Calculated properties

Sr2La2MgTi3O12 (space group P1, triclinic), (100) slab by r2SCAN -> surface energy 1.3 J/m2